{"compound": "Au1 Cu1 Pd2 Sn1", "space_group": "P3m1", "method": "GGA-PBEsol", "remark": "without LO-TO splitting", "ω_max(Γ) [1/cm]": 215}
{"compound": "C15 LaPt2", "space_group": "Fd-3m", "method": "GGA-PBEsol", "remark": "without LO-TO splitting", "ω_max(Γ) [1/cm]": 208}